Calculated properties

gas-phase dissociative electron attachment e⁻ + AlMe3(AsH3) → AlMe3⁻ + AsH3
functional: B2GP-PLYP-D3(BJ)//ωB97X-D3(BJ)
remark: not checked against measurements
thermodynamic threshold energy at 0 K: 0.49 eV

gas-phase dissociative ionization e⁻ + Hf(OMe)4 → Hf(OMe)3 + OCH3⁺ (rearranged) + 2 e⁻
functional: r2SCAN-D4//ωB97X-D3(BJ)
remark: not checked against measurements
thermodynamic threshold energy at 0 K: 12.29 eV

gas-phase dissociative electron attachment e⁻ + SnCl3(StBu) → SnCl2(StBu)⁻ + Cl
functional: B2GP-PLYP-D3(BJ)//ωB97X-D3(BJ)
remark: not checked against measurements
thermodynamic threshold energy at 0 K: -0.04 eV

gas-phase dissociative electron attachment e⁻ + TiCpCl3 → TiCpCl2 + Cl⁻
functional: r2SCAN-D4//ωB97X-D3(BJ)
remark: not checked against measurements
thermodynamic threshold energy at 0 K: 0.29 eV

the gas-phase dissociative ionization e⁻ + Ir(PMe3) → Ir + PMe3⁺ + 2 e⁻
functional: B2GP-PLYP-D3(BJ)//ωB97X-D3(BJ)
remark: not checked against measurements; includes a large, rough spin-orbit shift
thermodynamic threshold energy at 0 K: 10.70 eV

gas-phase dissociative electron attachment e⁻ + GeMeI3 → GeMeI2 + I⁻
functional: PBE0-D3(BJ)//ωB97X-D3(BJ)
remark: not checked against measurements
thermodynamic threshold energy at 0 K: -0.36 eV

gas-phase dissociative electron attachment e⁻ + AlMe3(NHMe2) → AlMe2(NHMe2) + CH3⁻
functional: r2SCAN-D4//ωB97X-D3(BJ)
remark: not checked against measurements
thermodynamic threshold energy at 0 K: 3.51 eV

gas-phase dissociative electron attachment e⁻ + MgEt(OH) → Mg(OH) + C2H5⁻
functional: CCSD(T)//ωB97X-D3(BJ)
remark: not checked against measurements
thermodynamic threshold energy at 0 K: 2.67 eV

gas-phase dissociative electron attachment e⁻ + CrO2HEt → CrO2Et + H⁻
functional: CCSD(T)//ωB97X-D3(BJ)
remark: not checked against measurements; some of this molecule's thresholds have a large triples correction
thermodynamic threshold energy at 0 K: 1.71 eV

gas-phase dissociative ionization e⁻ + Mo(NtBu)2H2 → Mo(NtBu)H2 + NtBu⁺ (rearranged) + 2 e⁻
functional: r2SCAN-D4//ωB97X-D3(BJ)
remark: not checked against measurements; the double hybrid and the other functionals disagree
thermodynamic threshold energy at 0 K: 10.96 eV

gas-phase dissociative electron attachment e⁻ + AlMe2(dmp) → AlMe(dmp) + CH3⁻, dmp: 3-dimethylaminopropyl
functional: PBE0-D3(BJ)//ωB97X-D3(BJ)
remark: not checked against measurements
thermodynamic threshold energy at 0 K: 3.57 eV

gas-phase dissociative electron attachment e⁻ + SnH3(SiMe3) → SnH2(SiMe3)⁻ + H
functional: r2SCAN-D4//ωB97X-D3(BJ)
remark: not checked against measurements
thermodynamic threshold energy at 0 K: 1.19 eV